{"formula": "monoclinic Pd4AuB (palladium gold boride)", "sg": "#15", "case": "(111) facet", "xc": "r²SCAN", "work function [eV]": 4.60}
{"formula": "orthorhombic NbCo2B4 (niobium cobalt boride)", "sg": "#71", "case": "(110) facet, without spin polarization", "xc": "r²SCAN", "work function [eV]": 4.69}
{"formula": "cubic Ti4Sb3 (titanium antimonide)", "sg": "#220", "case": "(100) facet", "xc": "r²SCAN", "work function [eV]": 4.22}
{"formula": "hexagonal intermetallic NaTl", "sg": "#194", "case": "(10-12) facet", "xc": "r²SCAN+rVV10", "work function [eV]": 2.94}